DFT results

AFQMC on cohesion (against r2SCAN) run on NaTl3F6 (space group Fm-3m) finished: AFQMC correction to the cohesive energy = 0.01 eV/atom
AFQMC on cohesion (against r2SCAN) run on Be2Si2As3P (space group C2) finished: AFQMC correction to the cohesive energy = 0.01 eV/atom
AFQMC on cohesion (against r2SCAN+rVV10) run on K2S (space group Fm-3m) finished: AFQMC correction to the cohesive energy = -0.08 eV/atom
AFQMC on cohesion (against r2SCAN+rVV10) run on AgZn2AlTe4 (space group I-42m) finished: AFQMC correction to the cohesive energy = -0.15 eV/atom